Simulation summary

* Ge4Ni2PdRu in Pm, under biaxial strain of -1.5% in the (001) plane: DFT (PBEsol) average DOS within approximately ±0.2 eV of the Fermi level 0.298 states/eV per atom, strain energy 4.907 meV/atom, average in-plane stress (tensile positive) -3.624 GPa
* Ca2HfGeO6 in P4/mmm: DFT (PBE) volume 12.4 A^3/atom
* ClILi6S2 in P4/mmm: PBE+D3(BJ) (remark: doubtful) electron effective mass 0.37 m_0
* BGaNP in P-6m2, keeping the AlBNP lattice: B3LYP computed Eg^dir 1.198 eV
* CdNiTe2 in R-3m: PET-OMat-S (machine-learned potential) (remark: without LO-TO splitting) highest optical phonon frequency at Γ 181 cm-1
* S4WZr in P1: DFT (PBE) volume 28.0 A^3/atom
* Ge, external pressure of 2.5 GPa: DFT (PBEsol) (remark: doubtful: it includes the strain energy of another functional's geometry) enthalpy with the R-3 phase taken as zero -71.52 meV/atom
* In2SbAs in P-4m2: PET-OMAD-S (machine-learned potential) volume 31.4 A^3/atom
* body-centered cubic Ta: SevenNet-l3i5 (machine-learned potential) bulk elastic modulus 197 GPa [experimental value: bulk modulus 196 GPa (bcc, single crystal, 300 K, adiabatic)]
* AsGa2In3Sb4 in Imm2: DFT (PBEsol) ΔHf -0.09 eV/atom
* O4TaTi in P-4m2: HSE06 hybrid DFT maximum local spin moment 0.702 μ_B
* AuCeSn in P6_3mc, ε = +2% along [0001], all other strain components zero: DFT (PBEsol) spin polarization P close to the Fermi level 93.87 %, maximum local spin moment 0.869 μ_B, strain energy 2.313 meV/atom, uniaxial stress (+ tensile, − compressive) 1.615 GPa
* CsFLaN in R3m, uniaxial strain ε = +1.5% along [11-20]: DFT (PBE) volume 23.2 A^3/atom
* GaIn2O6Sc in R3: DFT (PBE) electron effective mass 0.27 m_0
* MgO6Si2Zn in Pmc2_1: HSE06@PBE computed Eg^dir 6.375 eV
* AgO4Rb2Sb in P2_1/m: DFT (PBEsol) electron effective mass 0.44 m_0